1. Co12DyB6 (space group R-3m, No. 166): r²SCAN+DMFT at 600 K with a fixed double counting, paramagnetic, with an assumed rate for phonons (remark: with mostly assumed scattering) electrical resistivity at 600 K from dynamical mean-field theory 74 uOhm cm
2. WMgYNaO6 (space group P21, No. 4): r2SCAN magnetic moment 0.00 μB/atom
3. FeCu2SiSe4 (space group Pmn21, No. 31): r2SCAN site magnetic moment (max.) 3.27 Bohr magnetons, saturation magnetization 0.00 T, energy of the lowest non-ferromagnetic order relative to the ferromagnetic state -9 meV per magnetic atom
4. Pd2NbTe3 (space group P21/m, No. 11): r2SCAN r2SCAN plasma frequency 2.20 eV, r2SCAN resistivity of a square wire of width 8 nm at 300 K 75.6 uOhm cm, electrical resistivity due to phonon scattering at 77 K, calculated with Ziman's formula and the r2SCAN functional 27.68 uOhm cm, τ_Drude(300 K) 7.64 fs, temperature coefficient of resistivity (TCR) due to electron-phonon scattering at 300 K, calculated with r2SCAN 0.345 % per K, r2SCAN electrical resistivity anisotropy ratio (max/min) 12.00
5. MgLu4Ge4 (space group Pnma, No. 62): r2SCAN ΔE_f -0.83 eV atom⁻¹
6. Cs2Te2 (space group Pbam, No. 55), gap: HSE06, wavelength: 589, thickness: 500: r2SCAN calculated Kane energy at the minimum direct band gap 0.00 eV
7. RaIn2P2 (space group P63/mmc): r²SCAN+rVV10 K_0 53 GPa
8. Hf4CaSr3O12 (space group Pm, No. 6): r2SCAN modulus of rigidity (G) 97 GPa, Young's modulus of elasticity 243 GPa
9. Pb2BeMgAs4 (space group I-4, No. 82): Boltzmann equation in r²SCAN+rVV10 coherence fraction κ_C/(κ_P + κ_C) at 300 K from r2SCAN BTE calculations 0.48 %, mean phonon Γ/ω at 300 K (r2SCAN BTE) 0.84 %
10. Rb2TeSe4 (space group C2/m): r²SCAN+rVV10 r2SCAN Boltzmann-transport lattice thermal conductivity κ_l along the best-conducting direction at 300 K 1.41 W m-1 K-1, phonon thermal conductivity at 50 nm grain size normalized to the bulk value (r2SCAN with dispersion, 300 K) 78.5 %
11. Zn2Mg6Ba (space group P2/m, No. 10): vdW-DF-cx magnetic moment 0.00 μB/atom
12. W2Ba3O9 (space group R-3c, No. 167), temperature: 900, bands: hse06, carriers: electrons, doping: 19: AMSET without the carriers' screening of phonons (r²SCAN's bands fitted to HSE06's, without spin-orbit coupling) Seebeck coefficient calculated with AMSET at 900 K and an electron concentration of 10¹⁹ cm⁻³ -595 μV K⁻¹, n-type PF_max at 900 K calculated with AMSET 0.7 μW/(cm K²), AMSET-calculated best-axis power factor (PF) at 900 K, maximized over electron concentration 0.9 μW/(cm K²), AMSET n-type PF_best/PF_worst at 900 K and the optimal doping for the best axis 1.3, maximum n-type thermoelectric figure of merit at 900 K for an assumed κ_L 0.06